{"formula": "monoclinic Ba1 Pb4 Sr1 Te6", "sg": "C2/m", "case": "under uniaxial strain of -3.6% in the [010] direction, other dimensions fixed", "xc": "PBEsol", "lowest optical phonon at the zone centre (negative if imaginary) [cm⁻¹]": 30.53}
{"formula": "tetragonal Pd5 Pt1 Sn2", "sg": "I4/mmm", "xc": "r²SCAN", "volume [Å³/atom]": 16.1}
{"formula": "Al6NP4As", "sg": "P3m1", "xc": "OFR2", "mean electron mass [m_e]": 0.23}
{"formula": "Mn2Bi", "sg": "P4/nmm", "xc": "PET-OMat-S (machine-learned potential)", "remark": "not the ground state; without LO-TO splitting", "top optical phonon [cm-1]": 201}
{"formula": "Ga3AlN3P", "sg": "R3m", "case": "+2% biaxial strain in the (0001) plane, other dimensions held", "xc": "M05", "calculated band gap [eV]": 1.74}
{"formula": "cubic Al2 Mn1 V1", "sg": "F-43m", "case": "[110] axis strained uniaxially by -3%", "xc": "HISS", "remark": "doubtful: the k-points may have missed a band edge, or a crossing of bands", "calculated band gap [eV]": 0.28}
{"formula": "BaSr2AlO", "sg": "P4/mmm", "xc": "PBEsol", "resistivity times mean free path, ρλ (in the basal plane) [10⁻¹⁶ Ω m²]": 19.09, "resistivity times mean free path, ρλ (along c) [10⁻¹⁶ Ω m²]": 26.97, "Poisson's ratio (Hill average)": 0.253, "longitudinal speed of sound in a polycrystal [km/s]": 4.153, "transverse speed of sound in a polycrystal [km/s]": 2.389, "elastic Debye temperature [K]": 259.8}
{"formula": "trigonal K2 Na1 O9 Ta3", "sg": "P-3m1", "xc": "HSE06", "lattice constant a [Å]": 5.617, "lattice constant c [Å]": 6.875, "density [g/cm³]": 6.966, "mean distance to the nearest neighbour [Å]": 2.148}
{"formula": "Nb3W", "sg": "Pm-3n", "xc": "MACE-MPA-0 (machine-learned potential)", "volume [Å³/atom]": 17.9}
{"formula": "cubic Be1 Cd3 Se4", "sg": "P-43m", "xc": "r²SCAN", "mean lattice thermal conductivity at 300 K [W/(m K)]": 5.745, "mean lattice thermal conductivity at 300 K with a single isotope of each element [W/(m K)]": 5.929}
{"formula": "orthorhombic Ge1 Si1 W1", "sg": "F222", "xc": "SevenNet-l3i5 (machine-learned potential)", "remark": "doubtful: it relaxed to a cell whose proportions differ from the given one's by over 8%", "shear modulus (Hill average) [GPa]": 76.24, "Young's modulus (Hill average) [GPa]": 202.0, "Poisson's ratio (Hill average)": 0.325, "longitudinal speed of sound in a polycrystal [km/s]": 5.248, "transverse speed of sound in a polycrystal [km/s]": 2.673, "elastic Debye temperature [K]": 363.5}
{"formula": "monoclinic Ge1 Se4 Sn1", "sg": "C2/m", "case": "biaxial ε_∥ = -0.75%, (100) plane", "xc": "PET-OMAD-S+D3(BJ) (machine-learned potential)", "remark": "doubtful: it relaxed to a cell whose proportions differ from the given one's by over 8%", "energy relative to the unstrained cell [meV/atom]": 0.790, "mean in-plane stress, positive in tension [GPa]": -0.718}
{"formula": "orthorhombic Mo1 Si2 Ti3", "sg": "Fmm2", "case": "under uniaxial strain of +2% in the [010] direction, other dimensions fixed", "xc": "HSE06", "lowest optical phonon at the zone centre (negative if imaginary) [cm⁻¹]": 164.4}
{"formula": "Ca3SeC3", "sg": "Cmmm", "xc": "DSH", "calculated band gap [eV]": 1.50}
{"formula": "Ta6As5P", "sg": "P-62m", "xc": "PBEsol", "volume [Å³/atom]": 16.8}
{"formula": "MoCu", "sg": "P4/mmm", "case": "on the lattice of MoIr", "xc": "LDA", "density of states within about 0.2 eV of the Fermi level [states/eV per atom]": 0.877, "mean Fermi velocity [10⁵ m/s]": 4.687}